DFT results

Compound; Case; Method; Remark; Result
amorphous SiO2 with 4.1 OH per nm²; "reaction O-H* + Mo(MeCp)(CO)2(NO) → O-Mo(CO)2(NO)* + MeCpH (Mo(MeCp)(CO)2(NO) = dicarbonyl(methylcyclopentadienyl)(nitrosyl)molybdenum) at a full inhibitor layer of bis(dimethylamino)dimethylsilane (bound by SiMe2(NMe2)2 + H* → SiC4H12N* + C2H7N; 2.1 per nm²), 1.45 nm² cell"; rev-vdW-DF2//r2SCAN+rVV10; "not checked against measurements; one patch of a glass that a learned potential made; the slab has a lower form"; "reaction energy (from the separated reactants to the adsorbed products) 0.26 eV; reaction energy (from the separated reactants to the separated products) 0.80 eV"
OH-terminated amorphous HfO2 (6.7 OH nm⁻²); "reaction OH* + OctPO3H2 → C8H18O3P* + H2O (with further changes of bonds; OctPO3H2 = octylphosphonic acid), 2.39 nm² supercell"; optB88-vdW//r2SCAN+rVV10; "not checked against measurements; one patch of a glass that a learned potential made; the gaseous product is hardly bound there"; reaction energy (from the separated reactants to the adsorbed products) -2.32 eV
TiN(111), with a full layer of O in the places of the next N, and H on one O in three, carrying the product of O-H* + Ru(tmm)(CO)3 → O-Ru(CO)3(tmm·H)*; reaction Ru(CO)3(tmm·H)* + H2 → RuH(CO)3* + tmm·H2, 0.93 nm² supercell; rev-vdW-DF2//r2SCAN+rVV10; "not checked against measurements; the precursor's own reaction is doubtful; the reference surface relaxed to a lower form"; "reaction energy (from the separated reactants to the separated products) 0.95 eV; reaction energy (from the separated reactants to the separated products, with the surface annealed) -0.06 eV"
Ru(0001)-(2×2)-O (0.25 ML, hcp sites); "reaction [C6H6N]* + MoCl5 → Cl* + [C6H6N]MoCl4* at a full inhibitor layer of aniline (bound by aniline → C6H6N* + ½ H2; 4.0 per nm²), 1.76 nm² supercell"; optB88-vdW//r2SCAN+rVV10; not checked against measurements; reaction energy (from the separated reactants to the adsorbed products) -1.29 eV